First-principles data

PBEsol predicts that a 3-atom Au cluster on β-Si3N4(10-10) with 4.5 NH2 and 4.5 NH per nm² (unreacted with the surface) (remark: the same calculation in r2SCAN+rVV10 missed its lab check; may include a change of the surface itself) has an E(heaped or upright) − E(flat-lying) of 0.66 eV.